the gas-phase reaction Ti(CH3)Cl3 → TiCl3 + CH3 by PBE0-D3(BJ) -> reaction enthalpy at 298 K 213.1 kJ mol⁻¹, entropy change of the reaction at 298 K and 1 bar 154 J/(mol K)
gas-phase reaction SiMe3(NC4H8) + HF → SiMe2F(NC4H8) + CH4, NC4H8: pyrrolidino by ωB97M-V//PBE0-D3(BJ) -> reaction enthalpy at 298 K -162.4 kJ mol⁻¹, ΔG (298 K, 1 bar) -161 kJ mol⁻¹, ΔG (500 K, 1 bar) -160 kJ mol⁻¹, ΔG (700 K, 1 bar) -157 kJ mol⁻¹
gas-phase reaction AlMe2(O2CH) → AlHMe2 + CO2 by r2SCAN-D4//PBE0-D3(BJ) (remark: not checked against measurements) -> reaction enthalpy at 298 K 186.7 kJ mol⁻¹
gas-phase reaction TiHF3 → TiF2 + HF by CCSD(T)//PBE0-D3(BJ) (remark: not checked against measurements) -> reaction enthalpy at 298 K 296.0 kJ mol⁻¹